According to DFT-PBEsol, the (110) face of aluminum nitride (AlN) (F-43m, no. 216) (thickness t = 4.6 Å) has a mean distance to the closest neighbouring atom of 1.829 angstrom, a height difference between the highest and lowest nuclei in the film of 3.114 angstrom and a shortest interatomic contact of 1.797 angstrom.